HSE06 predicts that Mn on the Al site in ordered AlSb0.75As0.25 in No. 215 (alloy with ordered site occupancies) (remark: not converged with the cell's size; this method missed its lab check on levels) has a zero phonon line (electron capture at charge 0) of 1.27 eV, a relaxation energy (electron capture at charge 0) of 0.15 eV, a mean phonon energy (electron capture at charge 0) of 28 meV, a lower bound on the Huang Rhys factor (electron capture at charge 0) of 5.3, a classical barrier to nonradiative capture (electron capture at charge 0) of 2.06 eV and an emission peak if radiative (electron capture at charge 0) of 1.12 eV.
transition-state theory on rev-vdW-DF2//r²SCAN+rVV10 gives the etch step CF4(g) → CF3 (near the surface, with no covalent bond to it) + F (on 1 Cu), with the surface's Cu-Cu and Cu-Cu formed (CF4 breaking its C-F bond) on adsorbate-free Cu2O(111) (computational cell spanning 1.24 nm² in the surface plane) (remark: not checked against measurements; the surface is metastable, as it has a lower form) a log10 of the rate of crossing the barrier in s⁻¹ (from the gas at 1 Torr, per free site, 25 °C) of -19.0, a log10 of the rate of crossing the barrier in s⁻¹ (from the gas at 1 Torr, per free site, 250 °C) of -8.9, a log10 of the rate of crossing the barrier in s⁻¹ (from the gas at 1 Torr, per free site, 600 °C) of -3.3, a log10 of the rate constant of crossing the barrier in s⁻¹ (from the adsorbed state, 25 °C) of -10.9 and a log10 of the rate constant of crossing the barrier in s⁻¹ (from the adsorbed state, 250 °C) of -0.2.
r²SCAN gives a Zn atom (neighbours O at 1.92, 1.95 and 2.00 Å; H at 1.64 Å; nearest metal Zn at 2.73 Å; 1.64 Å from the defect) at an O vacancy holding one H (charge 0; as H on metal; the missing O was bonded to 1 In and 3 Zn; nearest metals Zn at 1.8 Å, Zn at 2.3 Å, Zn at 2.3 Å, In at 3.1 Å and Zn at 3.6 Å) in amorphous In-Ga-Zn oxide (In:Ga:Zn = 2:1:2) (remark: a learned potential made the glass; this form is never the stable one in HSE06) a net s spin on the atom (in its PAW sphere) of 0.005 electrons, a net p spin on the atom (in its PAW sphere) of 0.006 electrons and a net d spin on the atom (in its PAW sphere) of 0.006 electrons.
r²SCAN predicts that a vacancy of Si next to interstitial O in 4H-SiC in P63mc (on the hexagonal site of Si, net spin 0 μB at charge 0 and 1 μB at charge -1) (remark: the same atoms are lower as another defect; the spin is unsure; may be a broken-symmetry spin state; such energies were too low in their lab check) has a vertical emission energy if radiative (electron capture at charge 0) of 0.66 eV, a vertical photoionization energy (electron release from charge -1) of 1.41 eV, a vertical emission energy if radiative (hole capture at charge -1) of 1.20 eV and a vertical photoionization energy (hole release from charge 0) of 1.94 eV.
HSE06 gives Ir on the Zn site in zinc telluride in No. 216 (remark: spin-orbit coupling matters here, and is left out; less sure for a partly filled d or f shell) a transition level above valence band (+1/0) of 0.31 eV, a transition level below conduction band (+1/0) of 2.01 eV, a transition level above valence band (0/-1) of 1.33 eV and a transition level below conduction band (0/-1) of 0.99 eV.
DD-PBE0 on HSE06 geometries predicts that Ga on Si's site next to interstitial H in zinc-blende SiGe in F-43m (an ordered alloy, charge -1, spin 1/2, about Cs symmetry, nucleus: Ge with 4 Si at 2.39 to 2.40 Å, 5.81 Å from the atom with the most spin) (remark: this charge is never the stable one; probably depends on the cell's size) has a net spin on the atom (in its Voronoi cell) of 0.009 electrons.
HSE06 predicts that Sb on the Zn site in zinc-blende ZnS (remark: a charge may not be stable; a further charge may be stable) has a highest stable charge of 3 e.
ωB97X-D3(BJ) gives the TS of the ligand exchange Ir(CH3)F5(g) + Al(CH3)3(g) → Ir(CH3)2F4(g) + Al(CH3)2F(g) (quartet path, step 2 of 2) a magnitude of the imaginary frequency of 97 cm-1, a F-Al distance (additional bond between the two reactants) of 1.90 Å, a F-Al Mayer bond order (additional bond between the two reactants) of 0.45, a total Hirshfeld charge on the first reactant's atoms of -0.12 e and a net spin population on the first reactant's atoms of 2.14.
LAK on r²SCAN geometries predicts that an O atom (bonded to 1 In and 2 Ga at 1.85 to 2.10 Å) (the higher in coupling of 2 such) in amorphous oxide of In and Ga in the atomic ratio 1:2 (defect-free quenched configuration #8) (remark: such values missed their lab check; a learned potential made the glass) has a quadrupole coupling C_Q of ¹⁷O of 4.77 MHz.
r²SCAN+rVV10 predicts that a single Ni adatom on bare C54-TiSi2(001) (with any surface reaction taken into account) (remark: this method missed its lab check; may include a change of the surface itself; it reacts with the surface, and a lower structure may well be missing; the thin slab distorts; the surface is metastable, as it has a lower form) has a binding energy against the free atom (positive if bound) of 5.51 eV.
detailed balance with unit sticking on optB88-vdW//rev-vdW-DF2 predicts that Al(C2H5)2Cp adsorbed on Al-terminated NiAl(100) (remark: the same calculation in rev-vdW-DF2 missed its lab check on binding energies; an adsorbate's ring lies on the surface, and has nearly left its metal) has a log10 of the desorption rate constant in s⁻¹ (200 °C) of -11.9, a log10 of the desorption rate constant in s⁻¹ (300 °C) of -6.3 and a log10 of the desorption rate constant in s⁻¹ (400 °C) of -2.4.
RPBE gives a regular Al-O bond near the interface of Al2O3 on GaN(0001) (1.1 Å into the amorphous Al2O3 from interface 2, the N face, (000-1), of GaN against Al2O3, total charge 0, reaction: among the atoms of Al-O + HF, a step that breaks Al-O and O-H and forms Al-O and O-H) (remark: one path at one site in one model; a more direct path may be much lower; more than one step, with one saddle converged; not checked against measurements) an energy of the transition state relative to the neutral site alone and HF in the gas of 3.12 eV.